DFT results

We ran MACE-MPA-0 (machine-learned potential) on Co3Cu3Sn2 (Pm, #6) (remark: doubtful: it relaxed to a cell whose proportions differ from the given one's by over 8%) and found that its mean atomic volume is 13.4 A^3/atom.